bare Pnma-NiSi(010) (shortest cell edge along b), Sn atom (in Cl2Sn; bonded to 2 Cl, and to Si of the surface) of reacted SnCl4 (split into Cl2Sn (on Ni and Si) and 2 × Cl (on Si)), coverage 0.89 per nm² by r²SCAN ΔSCF on r²SCAN+rVV10 geometries (remark: its lab check passed, but had no case like this; the thin slab distorts; the surface is metastable, as it has a lower form; its calibration, in a metal, may not carry over; other products may be lower) -> core-level Sn 3d5/2 binding energy (from the Fermi level, calibrated to one measured line) 485.70 eV
a-SiO₂ functionalized with OH at 4.1 groups/nm², Sn atom (in a molecule with no bond to the surface; bonded to 4 N) of intact adsorbed Sn(NMe2)4, coverage 0.69 per nm² by r²SCAN ΔSCF on r²SCAN+rVV10 geometries (remark: its lab check passed, but had no case like this; one small patch, and a learned potential made the glass; the surface is metastable, as it has a lower form; its calibration, in a metal, may not carry over; at best metastable, as a reacted form is lower) -> core-level Sn 3d5/2 binding energy (from the vacuum level of the adsorbate-free surface, calibrated to one measured line) 492.40 eV